First-principles data

monoclinic SnPbZnMgSe4 (No. 10) was studied in r2SCAN, where its ⟨dNN⟩ (Se site, 6-fold coordination) equals 2.890 Å.

Ca3Sn2PbSe6 (C2/m) was studied in r2SCAN, where its ⟨dNN⟩ (Se site, 6-fold coordination) equals 3.008 Å.